Calculations on CH2C(O)CHC(CH2)O/NiSi(010) (Ni/Si-terminated, axis convention b < a < c) with r2SCAN+rVV10//rev-vdW-DF2 (remark: the same calculation in rev-vdW-DF2 missed its lab check) yield a formation energy referenced to gas-phase CH4, H2O and H2 of 3.76 eV. With r2SCAN-D4//PBE0-D3(BJ), we obtain for the gas-phase reaction AsH2Br → AsH + HBr (remark: not checked against measurements) a molar enthalpy of reaction, Δ_rH_m, at 298 K of 185.0 kJ mol⁻¹.